Within G0W0@r2SCAN, CaB3O5(OH) (Pna21) is found to have a calculated smallest direct gap from G0W0 with spin-orbit coupling of 9.04 eV and a calculated difference between the direct and fundamental band gaps (G0W0+SOC) of 0.07 eV.
Within G0W0@r2SCAN (with r2SCAN's spin-orbit coupling added), Cs3RbPb2Ge2 (C2) is found to have a calculated smallest direct gap from G0W0 with spin-orbit coupling of 1.62 eV and a calculated difference between the direct and fundamental band gaps (G0W0+SOC) of 0.14 eV.